## hexagonal Li2O2 (P63/mmc)
r2SCAN+U+rVV10 results
lattice thermal conductivity in its best direction at 300 K by the Boltzmann equation in r2SCAN+U: 8.40 W/(m K)

## tetragonal FeAl5 (I4/mcm, No. 140)
r2SCAN meta-GGA results
volume: 15.7 Å³ per atom

## HfFeAl (Amm2)
r2SCAN+DMFT at 600 K with a fixed double counting, paramagnetic, with an assumed rate for phonons results
resistivity at 600 K by DMFT: 121 μΩ cm

## monoclinic Y5Re2O12 (C2/m, No. 12)
r2SCAN meta-GGA results
shear modulus: 80 GPa
Young's modulus: 209 GPa

## monoclinic Cd3TeO6 (P2_1/c, No. 14)
HSE06 hybrid DFT results
calculated least direct gap: 2.44 eV
density: 7.41 g/cm³
energy above competing phases: 26 meV/atom

## orthorhombic Sc3AuN (Imma, No. 74)
r2SCAN meta-GGA results
bulk modulus: 129 GPa

## monoclinic Ni4O(PO4)2 (P2_1/c, No. 14)
r2SCAN+U results
calculated band gap: 3.15 eV

## MgHgZn2Se4 (I-42m)
Boltzmann equation in r2SCAN+rVV10 results
share of the lattice thermal conductivity that is tunnelling between modes at 300 K by the Boltzmann equation in r2SCAN: 4.36 %
ratio of the lattice thermal conductivity in r2SCAN with dispersion forces at 300 K in the best direction to that in the worst: 1.29
lattice thermal conductivity in r2SCAN with dispersion forces at 300 K in the worst direction: 2.04 W/(m K)
mean width of the phonons, as a share of their frequency, in r2SCAN with dispersion forces at 300 K: 2.3 %
mean lattice thermal conductivity at 300 K by the Boltzmann equation in r2SCAN: 2.43 W/(m K)

## trigonal HgSbP (P3m1, No. 156)
Eliashberg theory (on r2SCAN's linear response, with PBEsol's spin-orbit correction) results
Sommerfeld coefficient γ in r2SCAN, with any correction for spin-orbit coupling: 3.48 mJ/(mol K²)
superconducting temperature by anisotropic Eliashberg theory in r2SCAN, with any correction for spin-orbit coupling: 3.7 K
electron-phonon coupling λ: 0.95
superconducting temperature by isotropic Eliashberg theory: 3.8 K
spread of the superconducting gap over the Fermi surface in r2SCAN, with any correction for spin-orbit coupling: 34 %
London penetration depth without defects in r2SCAN, with any correction for spin-orbit coupling: 58 nm

## cubic BaSnO3 (Pm-3m)
DD-r2SCANH with spin-orbit coupling results
excess of the least direct gap over the band gap by DD-r2SCANH: 0.38 eV

## tetragonal LaAsO4 (I4_1/amd, No. 141), temperature: 300
Boltzmann equation in r2SCAN results
mean lattice thermal conductivity in r2SCAN at 300 K: 9.21 W/(m K)
lattice thermal conductivity in its worst direction at 300 K by the Boltzmann equation in r2SCAN: 7.99 W/(m K)
ratio of the best direction's lattice thermal conductivity to the worst's at 300 K by the Boltzmann equation in r2SCAN: 1.46
mean width of the phonons, as a share of their frequency, at 300 K by the Boltzmann equation in r2SCAN: 1.35 %
share of the lattice thermal conductivity that is tunnelling between modes at 300 K by the Boltzmann equation in r2SCAN: 3.33 %

## orthorhombic Sc11Ni4Al9 (Cmmm, No. 65)
r2SCAN meta-GGA results
redness a* less yellowness b*: 0.5